Calculated properties

MACE-MPA-0 (machine-learned potential) gives a Cr dopant on a Mn site (CrMn) in MnPt$_4$PdAs [P4/mmm] (sublattice concentration 1/4) a substitution energy of 0.8 eV.

LDA predicts that an ultrathin sheet of AuHS [Aem2] (2L) has an ionization potential of 5.0 eV.

GGA-PBEsol gives a Ta dopant on a Hf site (TaHf) in HfNb$_3$O$_6$ [R$\bar{3}$] (sublattice concentration 1/4) (remark: doubtful: the moment doesn't fit the electron count, so bands are partly filled on this k-mesh) a net spin moment of the cell of 0.841 μB and a largest spin moment on one atom of 0.052 μB.

HSE predicts that Ga substituting for In in Hf10In3Sb3 [P-62m] (1 in 6) has a density of states within about 0.4 eV of the Fermi level of 0.450 states/eV per atom.